Calculated properties

At the r2SCAN meta-GGA level, Rh3Mn2Si (Cmmm, No. 65) (remark: doubtful: it includes the strain energy of another functional's geometry) shows an E_form of -0.67 eV/atom.
According to PET-OMat-S (machine-learned potential), Hf3S4SeTe (Cm, No. 8) (remark: doubtful: it includes the strain energy of another functional's geometry) has an E_form of -1.41 eV/atom.